First-principles data

In experiments on Na (Im-3m), the bulk modulus is 6.4 GPa (bcc). At the DFT-PBE level, body-centered cubic sodium shows a bulk modulus of 8 GPa. According to PBEsol+SOC, Pb2SSe (P4/mmm) (+1.2% biaxial strain in the (110) plane) has a volume of 27.5 Å³ per atom.